ScZrTe [P4/nmm, #129], (001) surface, t_film = 7.9 Å
functional: vdW-DF
density of states within about 0.2 eV of the Fermi energy: 1.491 states/eV per atom

SrVNiAs2 [I-4m2, #119], substitutional copper on the nickel site, substituted fraction x = 1/5
functional: r²SCAN
substitutional energy: 0.26 eV

Mg3Ga2Al, (010) film, about 7 Å thick ({001} on the underlying tetragonal axes), with Ag for the outermost Mg
functional: r²SCAN
density of states within about 0.2 eV of the Fermi energy: 0.464 states/eV per atom

YSb4Te7 [P-3m1, #164], substitutional bismuth on the antimony site (3-fold site), substituted fraction x = 1/12
functional: r2SCAN+D3(BJ)
substitutional energy: -0.32 eV

MgSn7O8 [Amm2, #38], 2D sheet, 2-layer slab
functional: HSE06+D3(BJ)
remark: doubtful
ionization potential (IP): 4.79 eV

BaCaSi [Pnma, #62], (100) surface, t_film = 16.9 Å
functional: r²SCAN
γ_surf: 0.92 J/m2

Mg3Sc4Rh [P4/mmm, #123], (110) surface, t_film = 11.5 Å
functional: HSE
remark: doubtful
WF: 3.49 eV

Pt3CuNiAl3 [I4mm, #107]
functional: r²SCAN
formation enthalpy: -0.53 eV per atom